Calculated properties

Within r²SCAN, the (10-12) Nb3VN4 surface (space group P63/mmc) is found to have a surface energy σ of 2.50 J m⁻². Within r²SCAN, the (101) K2Na2VMo3O12 surface (space group P4mm) is found to have a surface energy σ of 0.87 J m⁻². The (112) surface of Fe5PdGa6 (space group Immm) was studied in r²SCAN, where its surface energy σ equals 1.27 J m⁻². Within r²SCAN, the (0001) NaHgP surface (space group P63/mmc) is found to have a surface energy σ of 0.36 J m⁻².